Simulation summary

Compound	Symmetry	System	Theory	Calculated band gap [eV]
TaRu2P2	P-3m1	-	rSCAN	0.00
PtZn7Ni	Fmm2	on the lattice of PtZn7Ag	HSE06 hybrid DFT	0.00
In2W3O12	Pbcn	-1.5% biaxial strain in the (001) plane	HSE06 hybrid DFT	6.25
Zr3In2S6	C2/m	-2.25% biaxial strain in the (010) plane, other dimensions held	DFT (PBEsol)	0.00
LuNi4Cu3O12	Im-3	-	HSE06 hybrid DFT	0.00
ordered BeS0.2Te0.8	Imm2	-	GW (G₀W₀@r²SCAN)	2.64
Ba6Mn2N6O	R-3	-	DFT (PBEsol)	0.00
ordered Cd0.75Zn0.25S	P-43m	-	evGW@r²SCAN	2.67
MgGa2O4	Cmce	-	HSEsol	3.65
ZrNi2Zn3	P6/mmm	-	HSE06 hybrid DFT	0.00
MgTaPtAu	I-4m2	-	LAK	0.00
V8Ta	I4/mmm	+1.5% biaxial strain in the (001) plane	WC	0.00